Computed values

| formula | method | remark | result |
|---|---|---|---|
| F-43m BeTe(110)/Aem2 Bi2TeO5(100) interface | r2SCAN+rVV10 | - | work of separation 0.709 J/m2; shortest nearest-neighbour distance across the interface 1.56 Å; interface dipole potential step ΔV 1.65 eV |
| Fm-3m NiSi2(111)/P4_2/mnm SnO2(100) interface | r2SCAN+rVV10 | this method failed a lab check: work of separation | work of separation 1.84 J/m2 |
| P63/mmc V2AlC(0001) on P42/nmc ZrO2(001) | r2SCAN+rVV10 | this method failed a lab check: work of separation | work of separation 2.77 J/m2 |
| P-3m1 TiSe2(0001)/R-3c Al2O3(0001) interface | r2SCAN+rVV10 | - | shortest nearest-neighbour distance across the interface 2.73 Å; interface dipole potential step ΔV -0.255 eV |
| Fm-3m CaS(100)/F-43m GaAs(100) interface | r2SCAN+rVV10 | - | work of separation 0.772 J/m2; shortest nearest-neighbour distance across the interface 2.51 Å; interface dipole potential step ΔV -1.38 eV |
| I4/m Nb5Se4(100) on F-43m AlAs(110) | r2SCAN+rVV10 with HSE06 band edges | this method failed a lab check: a barrier's change between two metals on one substrate | electron barrier height 0.954 eV; hole barrier height 1.03 eV |
| Pmmn Cu3Al(100) on P63mc AlN(10-10) | r2SCAN+rVV10 with HSE06 band edges | this method failed a lab check: a barrier's change between two metals on one substrate | electron barrier height 2.95 eV; hole barrier height 2.70 eV |
| Al0.0625Ga0.9375As0.4375Sb0.5625/InAlAs (In content 43.75%) heterostructure, coherently strained to (001)-oriented InP | HSE06 + SOC | - | barrier height for electrons going from Al0.0625Ga0.9375As0.4375Sb0.5625 to In0.4375Al0.5625As 0.0224 eV; barrier height for holes going from Al0.0625Ga0.9375As0.4375Sb0.5625 to In0.4375Al0.5625As 0.728 eV; calculated energy gap of Al0.0625Ga0.9375As0.4375Sb0.5625 0.777 eV; calculated energy gap of In0.4375Al0.5625As 1.53 eV |
| C222_1 Y3TaO7(100)/F-43m CdS(110) interface | r2SCAN+rVV10 | - | work of separation 0.947 J/m2; shortest nearest-neighbour distance across the interface 2.21 Å; interface dipole potential step ΔV -1.66 eV |
| Fm-3m NaF(100) on a Pbam Ca2SnO4(101) substrate | r2SCAN+rVV10 with HSE06 band edges | - | barrier height for holes going from NaF to Ca2SnO4 -2.83 eV; barrier height for electrons going from Ca2SnO4 to NaF 1.53 eV |
| Ru(0001) on Mo-ended MoC(0001) (tungsten carbide structure) | r2SCAN+rVV10 | - | work of separation 5.56 J/m2; work of adhesion (capped at twice the metal surface energy) 5.56 J/m2; contact angle 44.4 deg; interfacial spacing d 2.22 Å |
| P-3m1 Tm2O2S(01-11) on I-42d CaGeN2(100) | r2SCAN+rVV10 | - | work of separation 1.41 J/m2; shortest nearest-neighbour distance across the interface 1.95 Å; interface dipole potential step ΔV 1.04 eV |